[r²SCAN and r²SCAN+rVV10] MgHg2CdTe4 (I-42m, #121) (remark: signs depend on the cell's orientation): linear electrooptic coefficient r41 (electronic only) = -7.28 pm/V, linear electrooptic coefficient r63 (electronic only) = -7.01 pm/V
[r2SCAN] SrMg2Al2N4 (Cm, #8) (remark: signs depend on the cell's orientation): linear electrooptic coefficient r62 (electronic only) = 0.93 pm/V, linear electrooptic coefficient r21 (electronic only) = 0.98 pm/V, linear electrooptic coefficient r11 (electronic only) = -0.55 pm/V, linear electrooptic coefficient r31 (electronic only) = -0.54 pm/V, linear electrooptic coefficient r53 (electronic only) = -0.54 pm/V, linear electrooptic coefficient r51 (electronic only) = 0.35 pm/V
[r²SCAN and r²SCAN+rVV10] Cd4BeSe5 (I-4, #82) (remark: signs depend on the cell's orientation): linear electrooptic coefficient r41 (electronic only) = -1.79 pm/V, linear electrooptic coefficient r63 (electronic only) = -1.81 pm/V, linear electrooptic coefficient r51 (electronic only) = -1.45 pm/V, linear electrooptic coefficient r13 (electronic only) = -1.46 pm/V
[r²SCAN and r²SCAN+rVV10] ZnInGaTe2Se2 (C2) (remark: signs depend on the cell's orientation): linear electrooptic coefficient r12 (electronic only) = 4.64 pm/V, linear electrooptic coefficient r61 (electronic only) = 4.81 pm/V, linear electrooptic coefficient r43 (electronic only) = -3.14 pm/V, linear electrooptic coefficient r32 (electronic only) = -3.07 pm/V, linear electrooptic coefficient r22 (electronic only) = 0.57 pm/V, linear electrooptic coefficient r41 (electronic only) = 0.15 pm/V